RPBE predicts that a single Pt adatom on two layers of pseudomorphic Pt on Ru(0001) (remark: the same calculation in r2SCAN+rVV10 missed its lab check on metal adatoms; the added element's arrangement is assumed) has an adsorption energy referenced to the isolated gas-phase atom (negative if bound) of -3.665 eV.

DFT-PBEsol gives an isolated Hf adatom on Cu(100) (remark: the same calculation in r2SCAN+rVV10 missed its lab check on metal adatoms) an adsorption energy referenced to the isolated gas-phase atom (negative if bound) of -5.263 eV.